{"formula": "AcBeSnH", "sg": "P3m1", "xc": "r2SCAN", "density ρ [g/cm³]": 7.43, "decomposition energy (negative if stable) [meV per atom]": -29, "cohesive energy [eV/atom]": 3.86}
{"formula": "Lu2ZrF10", "sg": "P21", "xc": "r2SCAN", "density ρ [g/cm³]": 5.01, "cohesive energy [eV/atom]": 5.99}
{"formula": "Na2Sr2PbO5", "sg": "C2", "xc": "r2SCAN", "density ρ [g/cm³]": 5.60, "cohesive energy [eV/atom]": 4.34}
{"formula": "LiSbP2O7", "sg": "P21", "xc": "r2SCAN", "density ρ [g/cm³]": 3.22, "decomposition energy (negative if stable) [meV per atom]": 37, "cohesive energy [eV/atom]": 4.98}
{"formula": "NiSiTe", "sg": "F-43m", "xc": "PBEsol", "density ρ [g/cm³]": 6.60, "electronic DOS g(EF) [per eV per atom]": 0.21}
{"formula": "neodymium tantalate (NdTaO4)", "sg": "P21", "xc": "r2SCAN", "density ρ [g/cm³]": 8.07, "decomposition energy (negative if stable) [meV per atom]": 24}
{"formula": "lead chlorofluoride (PbClF)", "sg": "F-43m", "lab value": "PbClF (tetragonal, P4/nmm): density 7.05 g/cm³ (298 K)", "xc": "PBEsol", "density ρ [g/cm³]": 6.33}
{"formula": "Y2ScS2", "sg": "I4/mmm", "xc": "r2SCAN", "density ρ [g/cm³]": 4.21, "cohesive energy [eV/atom]": 5.42, "electronic DOS g(EF) [per eV per atom]": 0.666}
{"formula": "magnesium thiogallate (MgGa2S4)", "sg": "R-3m", "xc": "r²SCAN+rVV10", "density ρ [g/cm³]": 3.36, "decomposition energy (negative if stable) [meV per atom]": 10, "cohesive energy [eV/atom]": 3.96}
{"formula": "LaYO2I2", "sg": "P4mm", "xc": "r²SCAN+rVV10", "density ρ [g/cm³]": 5.69, "decomposition energy (negative if stable) [meV per atom]": 21, "cohesive energy [eV/atom]": 5.92}
{"formula": "niobium diboride (NbB2)", "sg": "P63/mmc", "lab value": "NbB2 (P6/mmm): cohesive energy 480.3 kcal/mol (derived from the formation enthalpy); NbB2 (hexagonal, P6/mmm): density 6.97 g/cm³", "xc": "r2SCAN", "density ρ [g/cm³]": 6.03, "decomposition energy (negative if stable) [meV per atom]": 496, "cohesive energy [eV/atom]": 6.53, "electronic DOS g(EF) [per eV per atom]": 0.48}
{"formula": "BaPd2AuP", "sg": "P4/nmm", "xc": "r2SCAN", "density ρ [g/cm³]": 9.30, "decomposition energy (negative if stable) [meV per atom]": 25, "cohesive energy [eV/atom]": 4.17, "electronic DOS g(EF) [per eV per atom]": 0.58}